{"compound": "tetragonal CaSiF6", "space_group": "P4/nmm", "method": "DFT (r2SCAN)", "energy of formation [eV per atom]": -3.66, "lab value": "CaSiF6 (tetragonal): formation enthalpy = -2824 kJ/mol (298.15 K)"}
{"compound": "LaNb3O9", "space_group": "P212121", "method": "DFT (r2SCAN)", "energy of formation [eV per atom]": -3.14}